formula & symmetry & case & method & remark & result \\
\hline
Ba2HgSbBi (100) & Cmc21 & slab thickness = 9.8 Å & DFT-r2SCAN & - & electron affinity 2.73 eV \\
VIrCo & P63/mmc & - & vdW-DF3-opt1 & - & density of states within about 0.4 eV of the Fermi level 0.765 states/eV per atom \\
Bi2CuFeO6 & R3 & - & r2SCAN+rVV10 & not the ground state; doubtful & largest spin moment on one atom 3.633 μB \\
SnZrCa2P2N2 & P2/m & - & DFT-r2SCAN & doubtful: the cell and its end members may not have kept one structure & energy of mixing from Ca2ZrSnN4 and Ca2ZrSnP4 in the P2/m structure 327.7 meV/atom \\
WIrRh & P21/m & (010) surface, 6.5 Å film & mBEEF & - & density of states within about 0.2 eV of the Fermi level 1.155 states/eV per atom \\
GeO2 (010) & Pna21 & slab thickness = 14.3 Å & DFT-r2SCAN & - & ionization potential 8.18 eV \\
Cd2OSe & Pnma & (100) surface, 12.0 Å film & r2SCAN+D4 & doubtful: it includes the strain energy of another functional's geometry & surface energy 0.60 J/m² \\
In4Ti2Ca & I4/mmm & - & PET-OMat-S (machine-learned potential) & - & elastic constant C44 33.53 GPa; highest zone-centre vibration of the computed cell 205.6 cm⁻¹; Poisson's ratio (Hill average) 0.283; longitudinal speed of sound in a polycrystal 4.023 km/s; transverse speed of sound in a polycrystal 2.214 km/s; elastic Debye temperature 260.2 K \\